DFT results

compound & system & theory & remark & shortest bond from adsorbate Cl to surface Hf [Å] & shortest bond from adsorbate Al to surface O [Å] & largest adsorption-induced change in Al-Cl bond length [Å] \\
\hline
AlCl3/monoclinic HfO2(001) adsorption system, bare surface & coverage 0.95 per nm², intact & r²SCAN+rVV10 & the surface is metastable, as it has a lower form; at best metastable, as a reacted form is lower in r2SCAN+rVV10 & 2.54 & 1.83 & 0.326 \\